Computed values

Q: What does r²SCAN+rVV10 give for the etch step (*O)2SiF2 + ClF3(g) → (*O)SiF3 + *OClF2 (ClF3 breaking the Si-O back bond; once the site has reacted with 1 HF) on OH-functionalized amorphous SiO₂ at 4.1 OH/nm² (at the Si that starts bonded to F at 1.57, F at 1.58, O at 1.60 and O at 1.61 Å, whose 1.61 Å bond breaks, 1.45 nm² cell) (remark: not checked against measurements; one patch of a glass that a learned potential made; one site of one small amorphous model; the surface is metastable, as it has a lower form)?
A: The reactant adsorption energy (negative if bound) is -0.74 eV, the reaction energy ΔEr (product relative to isolated reactants) is -0.71 eV and the relative energy of the product at the best site found (separated reactants as zero) is -1.18 eV.

Q: What does DD-PBE0 on HSE06 geometries give for the complex formed by a Li substitutional on Ga and a F interstitial (Li_Ga–Fᵢ) in wurtzite GaN in #186 (charge -2, spin 1/2, about Cs symmetry, nucleus: Ga with 4 N at 1.93 to 1.98 Å, 1.93 Å from the atom with the most spin, mean of 2 alike)?
A: The ⁶⁹Ga nuclear quadrupole coupling eQV_zz/h is 20.0 MHz and the spin-up minus spin-down electron count in the atom's Voronoi cell is -0.006 electrons.

Task: estimate the PBE0-D3(BJ)//ωB97X-D3(BJ) result for the formation of Rh(SiH₃)₂Cl₃ from RhCl₃ and Si₂H₆ by gas-phase oxidative addition (remark: the same calculation in ωB97M-V missed its lab check on transition metals' reaction enthalpies; a ground state's spin is unsure; a species has a lower, rearranged form; an atom bridges the metal and another atom in the product; a species is a high-lying triplet, not what would really form).
Answer: 298 K reaction enthalpy -120.6 kJ mol⁻¹

Q: What does HSE06 ΔSCF on r²SCAN geometries give for an In atom (neighbours O at 2.06, 2.18, 2.20, 2.20 and 2.55 Å; H at 1.87 Å; nearest metal In at 3.14 Å; 1.87 Å from the defect) at an O vacancy holding two H (charge 0; as two H on metals; the missing O was bonded to 4 In; nearest metals In at 2.1 Å, In at 2.2 Å, In at 2.3 Å, In at 2.4 Å and Ga at 3.2 Å) in non-crystalline In–Ga–Zn oxide with [In]:[Ga]:[Zn] = 4:1:1 (remark: not checked against measurements; a learned potential made the glass)?
A: The In 3d XPS binding energy shift vs. the mean over In atoms in the defect-free film is 0.19 eV.

Q: What does r²SCAN give for interstitial H near the Al₂O₃/InAs(001) interface, the InAs being In-terminated (2.1 Å into the InAs from interface 2, the lower cation-terminated (001) face of InAs against Al2O3, bonded to 1 As at charge +1, bonded to 1 In at charge -1) (remark: one site in one model; shallow levels aren't counted; includes a wider rearrangement of the stack)?
A: The stable charge state for EF from EV to EC in InAs is 1 e.

Task: estimate the rev-vdW-DF2//r²SCAN+rVV10 result for the reaction Hf(OiPr)2* + F* + iPrOH(g) → Hf(OiPr)3* + HF(g) at a top Hf atom (originally bonded to 6 F; already out on the surface, 6.3 Å from its lattice site) on HfO₂(1̄11) (monoclinic, fluorinated surface, 18.3 F/nm²) (in a rebuilt form of the surface, 1.31 nm² cell) (remark: not checked against measurements; includes a rearrangement of the surface; the surface has many rebuilt forms, and lower ones may exist; the surface is metastable, as it has a lower form).
Answer: reaction energy for uptake of the ligand 0.07 eV

Q: What does r²SCAN+rVV10 give for a T-phase (P42/nmc) HfO₂ (101) film with 6 layers of metal ions and vacuum on both sides (indexed on a 3.6 × 3.6 × 5.2 Å cell, with 2 H2O taken up on each face, doped with 1 Al for Hf and 1 interstitial H per 45 Å² cell, dopants in the second cation layer at the face with the lower vacuum level before doping) (remark: this method missed its lab check; the doped film is only metastable; the doped film is only metastable with the dopants in the middle)?
A: The energy change on moving Al from the slab center to the given site (negative if downhill) is -0.396 eV per Al.

Q: What does r²SCAN give for a Zn atom (bonded to 4 O; 3.65 Å from the defect) at interstitial H (charge -1; as H on metal; nearest metals Zn at 1.7 Å, Ga at 1.7 Å, Ga at 2.8 Å, Ga at 3.0 Å and Ga at 3.4 Å) in amorphous Ga-Zn oxide (Ga:Zn = 2:1) (remark: such values missed their lab check; a learned potential made the glass; usually not the lowest form at this charge)?
A: The electric quadrupole interaction constant C_Q(⁶⁷Zn) is 21.9 MHz and the quadrupolar asymmetry is 0.22.

Task: estimate the LAK ΔSCF on r²SCAN geometries result for a Ti atom (bonded to 1 O at 1.97 Å and 5 N at 2.05 to 2.21 Å; bonded to the added O; in the electrode's outer plane) at interstitial O (1.9 Å into the amorphous Al2O3 from the electrode's outer plane) in a stack of TiN(001)/a-Al₂O₃/TiN(001) MIM structure (remark: atoms' shifts narrowly missed their lab check; one small model of the interface; the stack has a lower, rebuilt form; includes a wider rearrangement of the stack).
Answer: Ti 2p binding energy shift with respect to the same atom without the defect 0.31 eV

Task: estimate the r²SCAN with semicore states result for a Zn atom (bonded to 4 O at 1.89 to 2.03 Å) in amorphous gallium-zinc oxide (1:5 Ga:Zn) (defect-free, quenched sample 6) (remark: such values missed their lab check; a learned potential made the glass).
Answer: electric quadrupole interaction constant C_Q(⁶⁷Zn) -23.5 MHz

Q: What does HSE06 ΔSCF on r²SCAN+rVV10 geometries give for a surface Zn atom (bonded to 3 O, and to N of the adsorbate; 1.1 Å below the adsorbate-free surface's top heavy atom) beside the adsorbed product of the step O-In(NMe2)2* + H2O → O-In(NMe2)(OH)* + HNMe2 (earlier: In(NMe2)3 monomer binds at O-H and loses NMe2 as HNMe2) on hydroxyl-terminated wurtzite ZnO(0001) with bridging OH at a surface density of 5.6 nm⁻² (coverage 0.92 per nm²) (remark: its lab check passed, but had no case like this; the slab has an unscreened polarization field; the slab's own field lowers the top's lines by roughly 0.2 eV against the substrate's; its calibration, in a metal, may not carry over; the product may have lower forms)?
A: The Zn 2p3/2 core-level binding energy (CLBE, from the surface's pre-adsorption vacuum level, aligned to one measured peak) is 1024.35 eV.

Task: estimate the PBEsol ΔSCF on r²SCAN+rVV10 geometries result for a Cl atom (bonded to Ti of the surface; one of 2 alike) of reacted SiCl2 (split into Si (on Si and Ti) and 2 × Cl (on Ti)) on clean C54-TiSi₂(001) (coverage 0.64 per nm²) (remark: not checked against measurements; the thin slab distorts; the surface is metastable, as it has a lower form; other products may be lower).
Answer: ΔBE(Cl 2p3/2) vs. Cl bonded to Si in SiCl₂(g) (adsorbate-free surface work function Φ added) -4.26 eV

Task: estimate the r²SCAN+rVV10 result for one zinc atom on free-standing monolayer 1H-MoTe₂ with one molybdenum vacancy (at the transition state for passing through).
Answer: out-of-plane distance from the center plane of the sheet 4.80 Å, Bader charge on the Zn atom 0.01 e, atomic moment of zinc by Hirshfeld analysis 0.00 Bohr magnetons, total magnetic moment 4 Bohr magnetons, closest Zn–Te distance 3.66 Å and deformation energy, E_def, of the 2D sheet 0.00 eV

Q: What does PBEsol on r²SCAN geometries give for substitutional Mg on the W site in amorphous Ta₄₀W₃₅Si₂₅ (mean over sites) (remark: not checked against measurements; a learned potential made the glass; only 2 sites gave a value)?
A: The site-substitution energy against elemental bulk Mg and W is 0.86 eV.

Task: estimate the r²SCAN with a full core hole result for an O atom (neighbours Ga at 1.82 Å (which has 4 O), Ga at 1.85 Å (4 O), Zn at 2.08 Å (4 O)) in amorphous Ga-Zn oxide (Ga:Zn = 5:1) (defect-free, quenched sample 7, 1 eV broadening, energy scale calibrated to ZnO's measured peak) (remark: not checked against measurements; a learned potential made the glass).
Answer: X-ray absorption cross-section σ at O K-edge peak 1 of 4 1.35 Mb, X-ray absorption cross-section σ at the 2nd of 4 O K-edge peaks 1.14 Mb, peak absorption cross section σ_peak at the oxygen K edge (3rd peak out of 4) 0.53 Mb and peak absorption cross section σ_peak at the oxygen K edge (4th peak out of 4) 0.35 Mb

Q: What does RPBE//rev-vdW-DF2 give for HCOO adsorbed on Mo(321) precovered with 1.2 PhEt per nm² (1.67 nm² cell, PhEt: ethylbenzene) (remark: the same calculation in rev-vdW-DF2 missed its lab check on clean surfaces)?
A: The ΔE_form with H₂O, CH₄ and H₂ gases as the energy reference is 0.29 eV.